Computed values

According to HSE06, Mo-site Rh in rhombohedral molybdenum disulphide has a minimum Rh–S interatomic distance in charge state +1 of 2.31 Å, a distance of the Rh atom from the lattice site, charge +1 of 0.27 Å, a minimum Rh–S interatomic distance in charge state 0 of 2.26 Å, a distance of the Rh atom from the lattice site, charge 0 of 0.49 Å, a minimum Rh–S interatomic distance in charge state -1 of 2.26 Å and a distance of the Rh atom from the lattice site, charge -1 of 0.58 Å.